Simulation summary

| formula | system | functional | remark | QCC C_Q for Zn-67 [MHz] |
|---|---|---|---|---|
| a-InGaZnO (In:Ga:Zn = 1:1:4) | Zn atom (bonded to 4 O; 3.50 Å from the defect) at an O vacancy holding one H (charge -1; as H on metal; the missing O was bonded to 1 In and 2 Zn; nearest metals Zn at 1.9 Å, Zn at 1.9 Å, In at 2.5 Å, Zn at 3.0 Å and Ga at 3.1 Å) | HSE06 on r²SCAN geometries | such values missed their lab check; a learned potential made the glass; metals trap two of the electrons, and in HSE06 such forms are almost never as stable as charge +1; includes a lasting rearrangement of the glass | 23.5 |
| amorphous InGaZnO4 | Zn atom (bonded to 4 O; 3.46 Å from the defect) at an O vacancy (charge +2; the missing O was bonded to 1 In and 2 Ga; nearest metals In at 2.1 Å, Ga at 2.6 Å, Ga at 2.7 Å, Ga at 2.8 Å and Zn at 3.0 Å) | HSE06 on r²SCAN geometries | such values missed their lab check; a learned potential made the glass; includes a lasting rearrangement of the glass | 32.0 |